DFT results

[r²SCAN] tetragonal Mg2 Pt2 Sr1 (No. 139): colour CIELAB (L*) = 76, colour CIELAB (a*) = -2, colour CIELAB (b*) = 0.00, colour CIELAB (C*) = 3
[r²SCAN] Y2AuIn (Fm-3m): colour CIELAB (L*) = 74, colour CIELAB (a*) = -1, colour CIELAB (b*) = -3, colour CIELAB (C*) = 3
[r²SCAN] La2RuPN (P4/nmm): colour CIELAB (L*) = 70, colour CIELAB (a*) = -1, colour CIELAB (b*) = 4, colour CIELAB (C*) = 4
[r2SCAN+rVV10] SrPdAgSb2 (I-4m2): colour CIELAB (L*) = 71, colour CIELAB (a*) = 4, colour CIELAB (b*) = -4, colour CIELAB (C*) = 6
[r²SCAN] hexagonal As1 Cr1 Fe1 (No. 189): colour CIELAB (L*) = 73, colour CIELAB (a*) = 1, colour CIELAB (b*) = 0.00, colour CIELAB (C*) = 1
[r²SCAN] tetragonal Ag4 Si1 (No. 114): colour CIELAB (L*) = 84, colour CIELAB (a*) = -2, colour CIELAB (b*) = 0.00, colour CIELAB (C*) = 2
[r2SCAN+rVV10] Sc5Se8 (C2/m): colour CIELAB (L*) = 59, colour CIELAB (a*) = -1, colour CIELAB (b*) = -10, colour CIELAB (C*) = 10
[r²SCAN] Nb2W6Mo3 (C2/m): colour CIELAB (L*) = 81, colour CIELAB (a*) = 1, colour CIELAB (b*) = 2, colour CIELAB (C*) = 3
[r²SCAN] tetragonal Ca2 In1 Pt1 (No. 123): colour CIELAB (L*) = 85, colour CIELAB (a*) = -1, colour CIELAB (b*) = 19, colour CIELAB (C*) = 19
[r²SCAN] orthorhombic Ca3 Ge4 Rh4 (No. 71): colour CIELAB (L*) = 80, colour CIELAB (a*) = 0.00, colour CIELAB (b*) = 3, colour CIELAB (C*) = 3
[r²SCAN] Ca2Pt7CuP3 (I-4m2): colour CIELAB (L*) = 79, colour CIELAB (a*) = 0.00, colour CIELAB (b*) = 7, colour CIELAB (C*) = 7
[r²SCAN] tetragonal Ag1 Ge4 Pt3 Sr2 (No. 115): colour CIELAB (L*) = 81, colour CIELAB (a*) = 2, colour CIELAB (b*) = 12, colour CIELAB (C*) = 12
[r²SCAN] Sc4RhAl12 (Im-3m): colour CIELAB (L*) = 81, colour CIELAB (a*) = -2, colour CIELAB (b*) = 3, colour CIELAB (C*) = 3
[r²SCAN] Sr3In8 (Immm): colour CIELAB (L*) = 79, colour CIELAB (a*) = 1, colour CIELAB (b*) = 0.00, colour CIELAB (C*) = 1
[r²SCAN] cubic Ga1 Ir1 Ru1 Si1 (No. 216): colour CIELAB (L*) = 72, colour CIELAB (a*) = 2, colour CIELAB (b*) = 0.00, colour CIELAB (C*) = 2
[r²SCAN] cubic In1 La12 Ru6 (No. 204): colour CIELAB (L*) = 81, colour CIELAB (a*) = 2, colour CIELAB (b*) = 2, colour CIELAB (C*) = 2